DFT results

With DFT (LDA), we obtain for Ba₃La [Pmm2, #25] (at the lattice parameters of Ba₃Sr) (remark: doubtful) a Fermi velocity averaged over the Fermi surface of 1.924 10⁵ m/s.
Calculations on Hf3Sn [Pm-3n] with DFT (PBEsol) yield a Voigt-Reuss-Hill Poisson ratio ν_VRH of 0.341, a longitudinal sound speed in the polycrystalline material of 3.675 km s⁻¹, an isotropic aggregate V_S of 1.806 km s⁻¹ and a Debye temperature from elastic constants of 218.8 K.
With r2SCAN+rVV10, we obtain for CaLaPd [Cmcm, #63] a V/N of 31.2 Å³ per atom.
With r2SCAN+rVV10, we obtain for HgCd3S2Se2 [R3m] a V/N of 21.5 Å³ per atom.
Calculations on Hf₂VW [Fm3̄m, #225] with DFT (PBEsol) yield a V/N of 17.9 Å³ per atom.
Calculations on RuRhAl [Cmcm] with DFT (LDA) yield an E_form of -0.22 eV per atom.
With DFT (r2SCAN), we obtain for Ti₂TaMo₃ [P3m1, #156] an E_form of -0.11 eV per atom.
Calculations on Sc₄SbTe₄ [C2/m, #12] (under uniaxial strain of -1% in the [001] direction) with N12 yield a V/N of 25.9 Å³ per atom.
With PET-MAD-S 1.6 (machine-learned potential), we obtain for Sn₂GeSi₅ [P4̄2m, #111] (under uniaxial strain of +1.5% in the [110] direction) a V/N of 24.1 Å³ per atom.
With SevenNet-0 (machine-learned potential), we obtain for TiRe [Pm-3m] an E_form of -0.49 eV per atom.
With DFT (r2SCAN), we obtain for Sr₂Si₂AsP₃ [C2, #5] (remark: doubtful) a CBM effective mass of 0.53 mₑ.
With PET-OMAD-S (machine-learned potential), we obtain for MgIn2Te4 [I4/m] a bulk modulus K of 16 GPa.
With DFT (LDA), we obtain for Cd3S2Te [R3m] (remark: doubtful: it includes the strain energy of another functional's geometry) an E_form of -0.50 eV per atom.
With optB88-vdW, we obtain for rock-salt chromium monocarbide a density of states N(E) averaged over approximately E_F ± 0.2 eV of 0.956 states/eV per atom, a Fermi velocity averaged over the Fermi surface of 2.505 10⁵ m/s, a spin polarisation near the Fermi level of 54.97 % and a maximum spin magnetic moment on a single atom of 1.557 μB.
With DFT (LDA), we obtain for AlB2N2P [I-4m2] a CBM effective mass of 0.34 mₑ.
Calculations on Nb2VBi [P4/mmm] with hybrid DFT (HSE06) yield a V/N of 18.3 Å³ per atom.